DFT results

Within GGA-PBEsol, Pca2₁ HfO2 with Ca on 6.25% and Nb on 12.5% of the cation sites (zero stress, single Hf26Nb4Ca2O64 SQS, single domain, axis 1 ∥ long axis, axis 3 ∥ P (fluorite reference)) (remark: not checked against measurements; linear only in small strains) is found to have a piezoelectric strain coefficient d33 of -1.4 pm/V, a piezoelectric strain coefficient d31 of -3.7 pm/V, a piezoelectric strain coefficient d32 of -2.1 pm/V, a piezoelectric strain coefficient d15 of -1.8 pm/V, a piezoelectric strain coefficient d24 of 13.6 pm/V and an effective thin-film piezoelectric constant d33,f, clamped in plane, along c of -3.22 pm/V.
Y,Ce-codoped polar orthorhombic (Pca2_1) HfO2 with Y on 6.25% and Ce on 3.12% of the cation sites and compensating vacancies on 1.56% of the O sites (zero stress, single Hf29Y2CeO63 SQS, single domain, axis 1 ∥ long axis, axis 3 ∥ P (fluorite reference)) was studied in HSE (remark: not checked against measurements), where its piezoelectric strain coefficient d33 equals -1.6 pm/V, its piezoelectric strain coefficient d31 equals -3.2 pm/V, its piezoelectric strain coefficient d32 equals -1.7 pm/V, its piezoelectric strain coefficient d15 equals -2.9 pm/V, its piezoelectric strain coefficient d24 equals 6.0 pm/V and its effective thin-film piezoelectric constant d33,f, clamped in plane, along c equals -3.00 pm/V.
Within GGA-PBEsol, Hf0.25Zr0.75O2 (polar orthorhombic Pca2₁) doped with Ga on 6.25% of the cation sublattice and charge-balanced by vacancies on 1.56% of O sites (zero stress, single Zr23Hf7Ga2O63 SQS, single domain, axis 1 ∥ long axis, axis 3 ∥ P (fluorite reference)) (remark: not checked against measurements) is found to have a piezoelectric strain coefficient d33 of -1.5 pm/V, a piezoelectric strain coefficient d31 of -2.0 pm/V, a piezoelectric strain coefficient d32 of -3.4 pm/V, a piezoelectric strain coefficient d15 of -3.6 pm/V, a piezoelectric strain coefficient d24 of 15.0 pm/V and an effective thin-film piezoelectric constant d33,f, clamped in plane, along c of -3.26 pm/V.
the polar Pca2₁ phase of HfO2 with 6.25 cat.% Al and H on 3.12% of anion sites (zero stress, single Hf30Al2O62H2 SQS, single domain, axis 1 ∥ long axis, axis 3 ∥ P (fluorite reference)) was studied in LDA (remark: not checked against measurements), where its piezoelectric strain coefficient d33 equals -3.4 pm/V, its piezoelectric strain coefficient d31 equals -2.2 pm/V, its piezoelectric strain coefficient d32 equals -2.0 pm/V, its piezoelectric strain coefficient d15 equals -3.0 pm/V, its piezoelectric strain coefficient d24 equals 7.4 pm/V and its effective thin-film piezoelectric constant d33,f, clamped in plane, along c equals -4.79 pm/V.